With PBEsol, we obtain for Co at the Σ13 (320)[001] symmetric tilt grain boundary in fcc Cu (one solute atom per 0.69 nm²) (remark: only its sign in r2SCAN was checked against measurements) a Rice-Wang change in work of separation per solute atom, solute at its most stable site on either fracture surface (negative if embrittling) of -0.24 eV.